Calculated properties

substrate-free HfO$_{2}$ film with a thickness of 6 cation layers, cut parallel to the (100) plane of the polar Pca21 crystal, polar axis: c, surface substitution: one O by 2 F, substitutions per face: 1, cell area: 25 Å² | HSE06 on r²SCAN+rVV10 geometries (remark: not checked against measurements; the k-mesh can miss a band edge) | ionisation energy (mean of both faces) 9.07 eV | electron affinity (mean of both faces) 2.92 eV | calculated band gap (counting any surface states) 6.15 eV
pristine Ru(0001), reaction RuO4 → RuO3* + O* at a full inhibitor layer of ethanol (bound by EtOH → C2H5O* + ½ H2; 5.7 per nm²), less one molecule per cell,, 1.57 nm² supercell, gas pressure 10 Pa | transition-state theory on rev-vdW-DF2//r²SCAN+rVV10 (remark: not checked against measurements; an unconfirmed saddle; other bonds change too; the adsorbed precursor is ionized, so this holds only at about one per cell; the inhibitors move aside, over an unknown barrier; with estimated vibrations) | log10 of the net rate per site in s⁻¹, ignoring competing reactions (150 °C) 4.3 | log10 of the net rate per site in s⁻¹, ignoring competing reactions (250 °C) 4.3 | log10 of the net rate per site in s⁻¹, ignoring competing reactions (350 °C) 4.2
aqueous cleavage of the Si-O bond of SiH-O at a corner of the cage Si4O6, whose other corners bear H (a cluster model of hydrogen silsesquioxane) by water (helped by H3PO4), 3 additional explicit H₂O, etchant at 1 mol L⁻¹, associative reaction path | ωB97M-V/SMD//B3LYP-D4 (remark: this method missed its lab check) | electronic energy of the reactant complex relative to the separated reactants -25.1 kJ/mol | electronic energy of the first transition state relative to the separated reactants (Si-O forms) -19.6 kJ/mol | electronic energy of the first intermediate relative to the separated reactants (adduct) -29.0 kJ/mol | electronic energy of the second transition state relative to the separated reactants (Si-O forms) -4.6 kJ/mol | electronic energy of the second intermediate relative to the separated reactants (adduct) -21.9 kJ/mol | electronic energy of the third transition state relative to the separated reactants (Si-O breaks) -9.0 kJ/mol
reduced-density amorphous InGaZnO$_{4}$ (ρ = 5.53 g cm⁻³), In atom (bonded to 4 O; to 5 O without the defect; 3.69 Å from the defect) at interstitial H (charge +1; as a hydroxyl; nearest metals Zn at 2.4 Å, In at 2.6 Å, In at 2.7 Å, Ga at 2.9 Å and In at 3.4 Å) | DFT (r2SCAN) (remark: such values missed their lab check, which had only other elements; a learned potential made the glass; includes a lasting rearrangement of the glass; the sign means little, as η is near 1) | quadrupole coupling C_Q of ¹¹⁵In 242 MHz | field-gradient asymmetry η 0.95